Calculated properties

Q: What does r2SCAN meta-GGA give for Ca3N2 (P63/mmc)?
A: The shear modulus (VRH average) is 32.73 GPa, the isotropic Young's modulus in the Voigt–Reuss–Hill (VRH) scheme is 85.27 GPa, the elastic constant C11 is 117.5 GPa, the elastic constant C12 is 70.95 GPa and the elastic constant C13 is 43.03 GPa.

Task: estimate the PET-OMat-S (machine-learned potential) result for InAl3P2Bi2 (Amm2).
Answer: shear modulus (VRH average) 26.48 GPa, isotropic Young's modulus in the Voigt–Reuss–Hill (VRH) scheme 67.44 GPa, highest Γ-point phonon frequency of the simulation cell 357.8 cm^-1, Poisson's ratio (Voigt–Reuss–Hill average) 0.273, polycrystalline longitudinal sound velocity 4.109 km/s and speed of sound (shear waves, polycrystal) 2.295 km/s

Task: estimate the SevenNet-0 (machine-learned potential) result for AlLaSn (P63/mmc).
Answer: shear modulus (VRH average) 16.59 GPa, isotropic Young's modulus in the Voigt–Reuss–Hill (VRH) scheme 45.32 GPa, elastic constant C11 88.74 GPa, elastic constant C12 57.60 GPa, elastic constant C13 39.89 GPa and elastic constant C33 66.62 GPa

Q: What does r2SCAN meta-GGA give for CsRbIn2Cl6 (Cm)?
A: The shear modulus (VRH average) is 4.13 GPa, the isotropic Young's modulus in the Voigt–Reuss–Hill (VRH) scheme is 10.63 GPa, the Poisson's ratio (Voigt–Reuss–Hill average) is 0.285, the polycrystalline longitudinal sound velocity is 2.161 km/s and the speed of sound (shear waves, polycrystal) is 1.184 km/s.

Q: What does PET-OMAD-S (machine-learned potential) give for CSi2Ge3 (Imm2)?
A: The shear modulus (VRH average) is 58.97 GPa, the isotropic Young's modulus in the Voigt–Reuss–Hill (VRH) scheme is 147.5 GPa, the Poisson's ratio (Voigt–Reuss–Hill average) is 0.251, the empirically predicted hardness HV is 8.905 GPa, the polycrystalline longitudinal sound velocity is 6.297 km/s and the speed of sound (shear waves, polycrystal) is 3.631 km/s.

Task: estimate the SevenNet-l3i5+D3(BJ) (machine-learned potential) result for CsRb3S2 (P-4m2).
Answer: shear modulus (VRH average) 5.86 GPa, isotropic Young's modulus in the Voigt–Reuss–Hill (VRH) scheme 15.70 GPa, elastic constant C11 23.96 GPa, elastic constant C12 15.38 GPa, elastic constant C13 9.85 GPa and elastic constant C33 29.28 GPa

Task: estimate the PET-MAD-S 1.6+D3(BJ) (machine-learned potential) result for HfTiGe2C4 (P3m1).
Answer: shear modulus (VRH average) 61.30 GPa, isotropic Young's modulus in the Voigt–Reuss–Hill (VRH) scheme 161.6 GPa, elastic constant C11 280.8 GPa, elastic constant C12 90.24 GPa, elastic constant C13 71.23 GPa and elastic constant C33 304.7 GPa

Task: estimate the SevenNet-l3i5 (machine-learned potential) result for In4AlN2P3 (R3m).
Answer: shear modulus (VRH average) 29.41 GPa, isotropic Young's modulus in the Voigt–Reuss–Hill (VRH) scheme 78.39 GPa, elastic constant C11 119.4 GPa, elastic constant C12 60.07 GPa, elastic constant C13 47.84 GPa and elastic constant C33 154.5 GPa

Q: What does PET-MAD-S 1.6 (machine-learned potential) give for MgCd3SeSTe2 (Pm)?
A: The shear modulus (VRH average) is 14.47 GPa, the isotropic Young's modulus in the Voigt–Reuss–Hill (VRH) scheme is 39.11 GPa, the highest Γ-point phonon frequency of the simulation cell is 303.4 cm^-1, the mixing energy relative to MgCd3Se2Te2 and MgCd3S2Te2 in the Amm2 structure is 1.930 meV/atom, the Poisson's ratio (Voigt–Reuss–Hill average) is 0.352 and the polycrystalline longitudinal sound velocity is 3.568 km/s.

Task: estimate the MACE-MPA-0 (machine-learned potential) result for HfTi2O (Cmmm).
Answer: shear modulus (VRH average) 82.58 GPa, isotropic Young's modulus in the Voigt–Reuss–Hill (VRH) scheme 214.0 GPa, Poisson's ratio (Voigt–Reuss–Hill average) 0.296, polycrystalline longitudinal sound velocity 5.879 km/s, speed of sound (shear waves, polycrystal) 3.167 km/s and Debye characteristic temperature from elastic data 430.4 K

Task: estimate the Stillinger-Weber (force field) result for HgZn7S6Se2 (P3m1).
Answer: shear modulus (VRH average) 28.84 GPa, isotropic Young's modulus in the Voigt–Reuss–Hill (VRH) scheme 77.49 GPa, elastic constant C11 119.2 GPa, elastic constant C12 61.78 GPa, elastic constant C13 61.62 GPa and elastic constant C33 135.3 GPa

Task: estimate the PET-OMAD-S (machine-learned potential) result for GeSiO4 (C2221).
Answer: shear modulus (VRH average) 28.64 GPa, isotropic Young's modulus in the Voigt–Reuss–Hill (VRH) scheme 53.87 GPa, highest Γ-point phonon frequency of the simulation cell 1081 cm^-1, Poisson's ratio (Voigt–Reuss–Hill average) -0.060, polycrystalline longitudinal sound velocity 4.163 km/s and speed of sound (shear waves, polycrystal) 3.026 km/s

Q: What does PET-OMat-S (machine-learned potential) give for KCuTe (P-6m2)?
A: The shear modulus (VRH average) is 17.61 GPa, the isotropic Young's modulus in the Voigt–Reuss–Hill (VRH) scheme is 43.72 GPa, the elastic constant C11 is 80.60 GPa, the elastic constant C12 is 26.29 GPa, the elastic constant C13 is 7.85 GPa and the elastic constant C33 is 35.66 GPa.

Q: What does EAM (force field) give for TiCo4Au (F-43m)?
A: The shear modulus (VRH average) is 61.77 GPa, the isotropic Young's modulus in the Voigt–Reuss–Hill (VRH) scheme is 165.3 GPa, the elastic constant C11 is 234.0 GPa, the elastic constant C12 is 137.6 GPa, the elastic constant C44 is 72.89 GPa and the Poisson's ratio (Voigt–Reuss–Hill average) is 0.338.

Q: What does PET-OMAD-S (machine-learned potential) give for BaYAuTe3 (P21/m)?
A: The shear modulus (VRH average) is 19.58 GPa, the isotropic Young's modulus in the Voigt–Reuss–Hill (VRH) scheme is 49.90 GPa, the Poisson's ratio (Voigt–Reuss–Hill average) is 0.275, the polycrystalline longitudinal sound velocity is 3.000 km/s, the speed of sound (shear waves, polycrystal) is 1.672 km/s and the Debye characteristic temperature from elastic data is 174.8 K.

Task: estimate the MACE-MPA-0+D3(BJ) (machine-learned potential) result for Lu2InBiO6 (R3).
Answer: shear modulus (VRH average) 58.10 GPa, isotropic Young's modulus in the Voigt–Reuss–Hill (VRH) scheme 154.1 GPa, elastic constant C11 252.2 GPa, elastic constant C12 136.3 GPa, elastic constant C13 104.2 GPa and elastic constant C33 175.1 GPa